Computed values

compound & symmetry & case & functional & remark & defect formation energy with E$_{F}$ halfway between the VBM and CBM [eV] \\
\hline
h-BN & P6$_{3}$/mmc, No. 194 & antisite N on the B sublattice (N$_{\mathrm{B}}$), in the growth limit that most favours this defect & r2SCAN+rVV10 with HSE06 band edges & further charges may be stable; The perfect crystal gains by a distortion that a defect or a carrier set off in another calculation, so it is probably unstable at 0 K, and these numbers are for the undistorted form & 5.94 \\
tetragonal As$_{4}$BeGe$_{2}$Zn & I$\bar{4}$, No. 82 & antisite Be on the Ge sublattice (Be$_{\mathrm{Ge}}$), 2b lattice site, (x, y, z) = (0, 0, 0.5), growth limit where this defect forms most easily & r2SCAN with HSE06 band edges & further charges may be stable & 0.11 \\
RbYO2 & R-3m & interstitial Y, in the growth that favours it most & r2SCAN with HSE06 band edges & further charges may be stable & 4.61 \\
tetragonal FOY & - & Y self-interstitial (Y$_{\mathrm{i}}$), in the growth limit that most favours this defect & r2SCAN with HSE06 band edges & - & 2.32 \\
orthorhombic LaO$_{3}$Rh & - & substitutional Cl impurity at the O site (Cl$_{\mathrm{O}}$), 8d site (0.2, 0.55, 0.7), growth conditions most favorable to the defect & r2SCAN with HSE06 band edges & further charges may be stable & 2.56 \\
Ba2MgBiSb & Cmc21 & Bi vacancy, in the growth that favours it most & r2SCAN+rVV10 with HSE06 band edges & - & 1.02 \\
chalcopyrite BCuSe$_{2}$ & I$\bar{4}$2d, No. 122 & substitutional Mg impurity at the Cu site (Mg$_{\mathrm{Cu}}$), in the growth limit that most favours this defect & r2SCAN with HSE06 band edges & - & 1.89 \\
orthorhombic BaS$_{3}$Te & Pnma, No. 62 & substitutional Sb impurity at the Te site (Sb$_{\mathrm{Te}}$), in the growth limit that most favours this defect & r2SCAN+rVV10 with HSE06 band edges & - & 0.34 \\
tetragonal AgCuHgSe$_{4}$Si & I$\bar{4}$, No. 82 & substitutional F impurity at the Se site (F$_{\mathrm{Se}}$), in the growth limit that most favours this defect & r2SCAN with HSE06 band edges & further charges may be stable & 0.80 \\
orthorhombic BLa$_{3}$N$_{2}$O$_{3}$ & Pnma, No. 62 & substitutional Si impurity at the B site (Si$_{\mathrm{B}}$), in the growth limit that most favours this defect & r2SCAN with HSE06 band edges & - & 0.91 \\
monoclinic LiN$_{3}$ & C2/m, No. 12 & vacancy on the N sublattice (V$_{\mathrm{N}}$), Wyckoff position 2d (0, 0.5, 0.5), chemical potentials set by the host's decomposition products & r2SCAN with HSE06 band edges & - & -0.29 \\
rhombohedral ordered MgTe$_{0.25}$Se$_{0.75}$ & R3m, No. 160 & substitutional Li impurity at the Mg site (Li$_{\mathrm{Mg}}$), 3a site, fractional coordinates 0, 0, 0.75, growth limit where the defect forms most readily & r2SCAN+rVV10 with HSE06 band edges & further charges may be stable & 0.24 \\